Simulation summary

DFT (r2SCAN) predicts that tetragonal ZnSrBa₄ (P4/mmm, no. 123) has a formation energy of -0.08 eV/atom. r2SCAN+U gives trigonal Al₂CoLa₃O₉ (P3̄m1, no. 164) an electron density of states mass of 4.0 m_e, an effective density of conduction states at 300 K of 2e+20 per cm³, a distance to the next conduction band of 0.35 eV, a hole mass of 5.0 m_e, a hole density of states mass of 17 m_e and an effective density of valence states at 300 K of 1.7e+21 per cm³. DFT (r2SCAN) gives rhombohedral La₆O₈Se (R3̄, no. 148) an electron mass (in the ab plane) of 1.1 m_e and an electron mass (along c) of 2.1 m_e. r2SCAN shifted to the HSE06 gap gives rhombohedral Be₃TbP₃ (R3̄, no. 148) (remark: 4f levels left out) a calculated onset above band gap of 0.88 eV, an onset of direct absorption at 10 per μm of 2.14 eV, a direct absorption at 589 nm of 8.3 per μm and an efficiency of an ideal solar cell 0.5 μm thick by direct absorption of 11.0 %. r2SCAN+rVV10 gives cubic Sr₃BaAs₃ (P2₁3, no. 198) a formation energy of -1.31 eV/atom. DFT (r2SCAN) gives orthorhombic AuNi₂Fe (Pmmm, no. 47) a magnetisation of 1.04 T and a spin polarisation at Fermi level of -42 %. r2SCAN+rVV10 predicts that monoclinic NiSbSe₄ (P2/m, no. 10) has a sizes of spin moments (with spin-orbit coupling, Ni) of 0.59 μB. r2SCAN+rVV10 shifted to the HSE06 gap predicts that monoclinic C₁₂H₈N₆ (P2₁/c, no. 14) has a refractive index at long wavelengths of 1.91, an electronic permittivity of 3.65, a refractive index at 589 nm of 1.99, a birefringence at long wavelengths of 0.519, a birefringence at 589 nm of 0.593 and a Abbe number of 14. DFT (r2SCAN) gives cubic MnCu₃LiS₄ (P4̄3m, no. 215) a nearest neighbours (Mn–S) of 2.26 Å, a nearest neighbours (Cu–S) of 2.32 Å and a nearest neighbours (Li–S) of 2.44 Å. DFT (r2SCAN) predicts that tetragonal Ga₂PtTi₃ (P4/mmm, no. 123) has a magnetic moment of 0.00 μB/atom. DFT (r2SCAN) predicts that hexagonal Ir₃YbB₂ (P6/mmm, no. 191) has a plasma frequency of 3.06 eV, a rms Fermi velocity of 2.29 ×10⁵ m/s, a resistivity times mean free path of 20.3 ×10⁻¹⁶ Ω m², a lowest plasma frequency of 3.03 eV, a highest plasma frequency of 3.07 eV and a resistivity times mean free path along best axis of 17.1 ×10⁻¹⁶ Ω m². r2SCAN+U predicts that monoclinic Fe₂LaSrO₆ (P2₁/m, no. 11) has a calculated band gap of 0.00 eV.